Calculated properties

1. CoCr$_3$Te$_6$ [P$\bar{3}$1c]: DFT-r2SCAN net magnetic moment μ 0.92 μB/atom
2. Zr$_2$GeO$_6$ [P$\bar{1}$]: DFT-r2SCAN net magnetic moment μ 0.00 μB/atom
3. Fe$_3$O$_4$F [Cmcm]: DFT-r2SCAN shear modulus μ 43 GPa, modulus of elasticity 115 GPa
4. Mg$_2$Nb$_3$VN$_6$ [P6$_3$/mcm]: DFT-r2SCAN (remark: the magnetic order is undecided) net magnetic moment μ 0.00 μB/atom
5. RbAgSnBi$_2$ [P$\bar{3}$m1]: r2SCAN+rVV10 volume 34.6 Å³/atom
6. LaNi$_2$O$_3$(NO$_2$) [P$\bar{1}$]: r2SCAN+U net magnetic moment μ 0.00 μB/atom
7. In$_2$AlN$_2$ [P2$_1$]: DFT-r2SCAN net magnetic moment μ 0.00 μB/atom
8. Pt$_2$Al$_3$Si [Pn$\bar{3}$m]: DFT-PBEsol crystallographic density D$_x$ 8.32 g/cm³, E$_{hull}$ (compound itself excluded from the hull) -3 meV per atom, D(E$_F$) 0.32 per eV per atom